DFT results

* As substituting for Si at the Σ7 (321)[-111] symmetric tilt grain boundary in diamond-cubic Si, in charge state 0, with 1.66 nm² of boundary area per solute atom: DD-PBE0 (remark: not checked against measurements) min E_seg vs. substitutional solute in bulk Si (E_seg < 0: segregation favored) -0.44 eV